hydrogen interstitial (H_i) in a-In-Al-Zn-O with In:Al:Zn = 3:1:2, site-averaged, Fermi level at the conduction band minimum (n-type limit), ½H₂ reference by HSE06 (remark: a learned potential made the glass; not checked against measurements; some of its traps are shallow in r2SCAN, and may ionise in a larger cell) => E^f (q = -1) 0.48 eV
reaction Cu(hfac)(cod)* → Cu(cyclo[CH2CH2CHCHCH2CHCHCH])(hfac)* + H* on Al-terminated θ-CuAl2(001) precovered with 21.9 Cu per nm², 1.83 nm² cell, cod: 1,5-cyclooctadiene, hfac: hexafluoroacetylacetonate by r2SCAN+rVV10//rev-vdW-DF2 (remark: the same calculation in rev-vdW-DF2 missed its lab check on clean surfaces' barriers; the barrier may be far too high, as the path may not begin at the reactant's lowest pose; counts from the reactant's rearranged layer; the top may be too high, as its layer is in a higher form than the reactant's; the layer is metastable; it binds differently on the clean surface) => transition-state destabilization relative to the clean surface, both energies referenced to the gas (positive = less stable) -0.16 eV